Task: estimate the r²SCAN result for zinc molybdate in P2/c.
Answer: net magnetization 0.00 μ_B/atom